First-principles data

TiAu₂In (P4/mmm) was studied in DFT (r2SCAN), where its net magnetic moment μ equals 0.2 μB per atom.
LaFeO3 (Imma) (+1.6% biaxial strain in the (001) plane) was studied in DFT (PBEsol), where its net magnetic moment μ equals 0.6 μB per atom. As measured, unstrained LaFeO3 (orthorhombic perovskite, Pnma) has a saturation moment per atom of 0.0088 μB (single crystal, in a saturating field, weak ferromagnetic moment of canted antiferromagnet, bulk).
ScCo (Cmcm) (fixed YCo cell) was studied in hybrid DFT (HSE06), where its net magnetic moment μ equals 0.3 μB per atom.
Co₅Ga₃ (Cmmm) was studied in BLYP, where its net magnetic moment μ equals 0.6 μB per atom.
trirutile Ta₂VO₆ was studied in DFT (LDA) (remark: not the ground state), where its net magnetic moment μ equals 0.3 μB per atom.
CoPd₄Ni₈ (C2/m) was studied in DFT (r2SCAN), where its net magnetic moment μ equals 0.7 μB per atom.
Co₃Ag₃Sn₂ (P4̄m2) was studied in DFT (r2SCAN), where its net magnetic moment μ equals 0.6 μB per atom.
Na2CoS2 (Ibam) was studied in DFT (PBEsol), where its net magnetic moment μ equals 0.6 μB per atom.
PbVO₃ (P2₁/m) (moments aligned ferromagnetically) was studied in DFT (PBEsol), where its net magnetic moment μ equals 0.2 μB per atom.
Within HISS, Tl₂CrFCl₃ (Immm) is found to have a net magnetic moment μ of 0.6 μB per atom.
Within PBEsol+SOC, HfMnPt2 (P4/mmm) is found to have a net magnetic moment μ of 0.7 μB per atom.
CoGa₂S₄ (I4̄) (↑↑↓ spin order) was studied in DFT (r2SCAN), where its net magnetic moment μ equals 0.1 μB per atom.